Calculated properties

r2SCAN+rVV10 gives a neutral S-site vacancy (site 5 of 7) in Mo₃S₇TeTi [P3m1] (36-atom simulation cell) a DOS within ~0.4 eV of EF of 0.248 states/eV per atom, a spin polarization P close to the Fermi level of 25.67 %, a total spin moment ms of the cell of 1.912 Bohr magnetons and a maximum atom-resolved spin moment of 0.466 Bohr magnetons.